DFT results

According to r²SCAN, Ti3Ag2Al (P4/mmm) has a volume of 16.7 Å³/atom.
According to r²SCAN, TaNi<sub>7</sub>As<sub>2</sub> (I4/mmm) has a DOS near E<sub>F</sub> (about ±0.2 eV) of 0.733 states/eV per atom.